First-principles data

The recoil ejection of ZnCl2 from the surface of reconstructed a-InGaZnO4 surface with OH, further modified with 6.9 HCl per nm² (ZnCl2 with 2 Zn-Cl bonds to the surface given 2.843 eV of translational energy straight out along the normal, its Zn starting 2.13 Å under the highest atom, single run in a 1.16 nm² cell at 0 K) was studied in r2SCAN molecular dynamics (remark: may be off, as the trajectory didn't conserve energy well; a learned potential made the glass), where its force pulling the ZnCl2 fragment back toward the surface at 26.8 fs equals 1.37 eV/Å, its force pulling the ZnCl2 fragment back toward the surface at 55.3 fs equals 1.47 eV/Å, its force pulling the ZnCl2 fragment back toward the surface at 92.8 fs equals 1.08 eV/Å, its force pulling the ZnCl2 fragment back toward the surface at 140.8 fs equals 0.63 eV/Å, its force pulling the ZnCl2 fragment back toward the surface at 202.3 fs equals 0.19 eV/Å and its force pulling the ZnCl2 fragment back toward the surface at 271.3 fs equals 0.06 eV/Å.